| Compound | Space group | Method | Remark | Result | measured |
|---|---|---|---|---|---|
| rhombohedral YCo | R-3m | r²SCAN | - | site magnetic moment (max.) 1.61 Bohr magnetons; spontaneous magnetization 0.00 T; absolute value of the spin polarization at E$_F$ 0.00 %; magnetic energy difference ΔE = E$_{other}$ − E$_{FM}$ (lowest-energy other order) -33 meV per magnetic atom | YCo (amorphous): saturation moment per atom = 0.3 μB (film, 4.2 K) |
| orthorhombic Ta$_3$Fe$_6$ZnGeSb | Imm2 | r²SCAN | - | site magnetic moment (max.) 1.83 Bohr magnetons; spontaneous magnetization 0.00 T; absolute value of the spin polarization at E$_F$ 0.00 %; magnetic energy difference ΔE = E$_{other}$ − E$_{FM}$ (lowest-energy other order) -175 meV per magnetic atom | - |
| monoclinic Ca$_4$NiO$_5$ | C2/m | r2SCAN+U | the magnetic order is undecided | site magnetic moment (max.) 1.72 Bohr magnetons; spontaneous magnetization 0.18 T; magnetic energy difference ΔE = E$_{other}$ − E$_{FM}$ (lowest-energy other order) 0.0 meV per magnetic atom | - |
| tetragonal Zr$_2$Fe$_5$SnB$_2$ | P4/mbm | r²SCAN | - | site magnetic moment (max.) 2.24 Bohr magnetons; spontaneous magnetization 0.00 T; absolute value of the spin polarization at E$_F$ 0.00 %; magnetic energy difference ΔE = E$_{other}$ − E$_{FM}$ (lowest-energy other order) -61 meV per magnetic atom | - |
| PbInTiS4 | Pnma | r²SCAN | the magnetic order is undecided | site magnetic moment (max.) 0.71 Bohr magnetons; spontaneous magnetization 0.08 T; absolute value of the spin polarization at E$_F$ 93 %; magnetic energy difference ΔE = E$_{other}$ − E$_{FM}$ (lowest-energy other order) 1 meV per magnetic atom | - |
| triclinic CuAuO(SeO$_3$) | P-1 | r2SCAN+rVV10 | - | site magnetic moment (max.) 0.66 Bohr magnetons; spontaneous magnetization 0.00 T; magnetic energy difference ΔE = E$_{other}$ − E$_{FM}$ (lowest-energy other order) -17 meV per magnetic atom | - |
| trigonal TiZnSn$_6$ | P3 | r²SCAN | - | site magnetic moment (max.) 1.12 Bohr magnetons; spontaneous magnetization 0.01 T; absolute value of the spin polarization at E$_F$ 28 % | - |
| YRhGaSb3 | I4/mmm | r2SCAN+rVV10 | the magnetic order is undecided | site magnetic moment (max.) 0.41 Bohr magnetons; spontaneous magnetization 0.05 T; absolute value of the spin polarization at E$_F$ 42 %; magnetic energy difference ΔE = E$_{other}$ − E$_{FM}$ (lowest-energy other order) 0.0 meV per magnetic atom | - |